CFe₂NiZn (space group No. 123) by DFT-PBEsol (remark: doubtful) → C11 438.4 GPa
Ba₄Hf₃O₁₀ (space group No. 139) by DFT-r2SCAN → average electron effective mass 0.51 m₀
CuLuSn₂ (space group No. 129) by DFT-r2SCAN → density 9.247 g/cm^3, avg. NN distance rNN 2.848 Å, cell parameter a 4.312 Å, cell length c 9.195 Å, average of the 12 shortest interatomic distances from the Cu site 2.914 Å
VMo2Mn6Si3 (space group C2/m) by DFT-r2SCAN → formation enthalpy -0.15 eV per atom
HfNbPtS₆ (space group No. 156), +2% strain along the [112̄0] axis, no transverse cell relaxation by r²SCAN+D3(BJ) → electronic density of states near the Fermi level (within about 0.2 eV) 0.269 states/eV per atom, strain-induced change in total energy 3.957 meV per atom, uniaxial stress (tension positive) 3.262 GPa
Cd2Be3S3Se2 (space group Imm2) by DFT-PBEsol → mean atomic volume 19.1 Å^3/atom
CuNiPt6 (space group I4/mmm) by v2-sregTM → electronic density of states near the Fermi level (within about 0.2 eV) 1.478 states/eV per atom
Zr2MnZn (space group P4/mmm), at 7.5 GPa by PBEsol+DMFT → largest long-lived d-shell local moment in the paramagnetic state 0.391 μB, max. instantaneous d moment 1.917 μB, quasiparticle mass enhancement 1/Z 1.228